| crystal | symmetry | system | theory | remark | result |
|---|---|---|---|---|---|
| Zr2Nb2WC5 | Cm | - | PBEsol | - | electronic DOS in a window of about ±0.4 eV centered on the Fermi energy 0.311 states/eV per atom |
| Ca5MgGa2 | Fmmm | Sr substituting for Ca (14-fold site), 1 in 20 | r2SCAN | - | electronic DOS in a window of about ±0.4 eV centered on the Fermi energy 0.824 states/eV per atom |
| trigonal Mn3Rh2Pt | P-3m1 | - | HSE06 | - | electronic DOS in a window of about ±0.4 eV centered on the Fermi energy 0.353 states/eV per atom; spin polarization P close to the Fermi level 6.14 %; largest single-site spin moment (m_max) 4.213 μ_B |
| tetragonal La2Pd3InSn4 | P-4m2 | neutral point defect V_Sn (site 3 of 3), 30-atom cell | WC | - | electronic DOS in a window of about ±0.4 eV centered on the Fermi energy 0.501 states/eV per atom |
| CrB-type ZrAl | Cmcm | Na substituting for Zr, 1 in 12 | r2SCAN+SOC | - | electronic DOS in a window of about ±0.4 eV centered on the Fermi energy 0.683 states/eV per atom |
| orthorhombic TaNb2Mo3 | Cmmm | - | PBEsol | - | electronic DOS in a window of about ±0.4 eV centered on the Fermi energy 0.741 states/eV per atom |
| tetragonal BaPdRhGe2 | I-4m2 | point defect Ag_Pd, 1 in 5 | HSE12s | - | electronic DOS in a window of about ±0.4 eV centered on the Fermi energy 0.515 states/eV per atom |
| triclinic Zr2Ti3CrN6 | P-1 | point defect Hf_Zr, 1 in 4 | GAM | - | electronic DOS in a window of about ±0.4 eV centered on the Fermi energy 0.467 states/eV per atom; spin polarization P close to the Fermi level 5.30 %; net spin magnetization integrated over the cell 3.945 μ_B; largest single-site spin moment (m_max) 2.552 μ_B |
| PdAgS4 | P2/c | neutral Pd vacancy, 24-atom cell | HISS | doubtful: the cell's symmetry or starting geometry may have kept it from a lower structure | electronic DOS in a window of about ±0.4 eV centered on the Fermi energy 0.349 states/eV per atom |
| trigonal ordered HfTaS0.5Se3.5 | P3m1 | neutral point defect V_Se (site 4 of 7), 36-atom cell | rVV10 | doubtful: the cell's symmetry or starting geometry may have kept it from a lower structure | electronic DOS in a window of about ±0.4 eV centered on the Fermi energy 0.523 states/eV per atom |
| Rh4SiP | R-3m | C substituting for P, 1 in 4 | LDA | - | electronic DOS in a window of about ±0.4 eV centered on the Fermi energy 0.554 states/eV per atom |
| Ni3Si | I4/mmm | neutral Ni vacancy (site 1 of 3), 32-atom cell | HISS | - | electronic DOS in a window of about ±0.4 eV centered on the Fermi energy 0.463 states/eV per atom |
| monoclinic Ca2RhGeSn | C2/m | - | BLYP | - | electronic DOS in a window of about ±0.4 eV centered on the Fermi energy 0.475 states/eV per atom |
| orthorhombic ScAl2 | Cmmm | neutral point defect Al_i, 72-atom cell | HSE06 | - | electronic DOS in a window of about ±0.4 eV centered on the Fermi energy 0.320 states/eV per atom |
| tetragonal CaPtPdGa2 | I-4m2 | point defect Al_Ga, 1 in 10 | HSE06 | - | electronic DOS in a window of about ±0.4 eV centered on the Fermi energy 0.413 states/eV per atom |
| rhombohedral Ba3SbO6 | R-3 | neutral point defect O_i, 30-atom cell | PBEsol | - | electronic DOS in a window of about ±0.4 eV centered on the Fermi energy 0.544 states/eV per atom |